Simulation summary

LAK predicts that the Ba-Pt compound BaPt (space group R-3m, no. 166) (remark: doubtful) has an average DOS within approximately ±0.2 eV of the Fermi level of 0.723 states/eV per atom and a mean magnitude of the group velocity on the Fermi surface of 2.462 10⁵ m/s.
HSE06 hybrid DFT gives Al1 C2 Hf4 Se1 (space group P-6m2, no. 187) an average DOS within approximately ±0.2 eV of the Fermi level of 0.144 states/eV per atom.
optB88-vdW predicts that the Nb-W-Mo compound Nb2WMo (space group Fm-3m, no. 225) has an average DOS within approximately ±0.2 eV of the Fermi level of 0.594 states/eV per atom and a mean magnitude of the group velocity on the Fermi surface of 8.169 10⁵ m/s.
vdW-DF-cx gives the Y-Sc-Ga compound YScGa (space group P4/nmm, no. 129) (on the lattice of YScSn) an average DOS within approximately ±0.2 eV of the Fermi level of 1.499 states/eV per atom.
optB86b-vdW predicts that the niobium carbide Nb3C (space group Cmcm, no. 63) (on the lattice of V3C) has an average DOS within approximately ±0.2 eV of the Fermi level of 0.456 states/eV per atom.
DFT (PBEsol) predicts that Zr3Pt2LiZn3 (space group P-62m) (on the lattice of Zr3Pt2PdZn3) has an average DOS within approximately ±0.2 eV of the Fermi level of 0.582 states/eV per atom.
r²SCAN+SOC gives Nb3Ag2 (space group I4/mmm) an average DOS within approximately ±0.2 eV of the Fermi level of 0.644 states/eV per atom.
HSE06 hybrid DFT gives the Hf-Mo-Pt compound Hf2Mo3Pt (space group R-3m, no. 166) (on the lattice of Hf2Ta3Pt) an average DOS within approximately ±0.2 eV of the Fermi level of 0.782 states/eV per atom.
DFT-LDA gives Ni5BiTe2 (space group I4/mmm) an average DOS within approximately ±0.2 eV of the Fermi level of 0.742 states/eV per atom.
WC gives YScZnIn (space group F-43m) an average DOS within approximately ±0.2 eV of the Fermi level of 0.785 states/eV per atom and a mean magnitude of the group velocity on the Fermi surface of 2.836 10⁵ m/s.
HSEsol predicts that the titanium niobium tantalum carbide TiNbTaC3 (space group Imm2, no. 44) has an average DOS within approximately ±0.2 eV of the Fermi level of 0.249 states/eV per atom.
DFT-LDA predicts that the Co-Ni-Ga compound CoNiGa2 (space group P4/mmm, no. 123) has an average DOS within approximately ±0.2 eV of the Fermi level of 0.703 states/eV per atom, a mean magnitude of the group velocity on the Fermi surface of 3.598 10⁵ m/s, a spin polarisation near the Fermi level of -13.65 % and a largest atomic spin magnetic moment of 0.448 μ_B.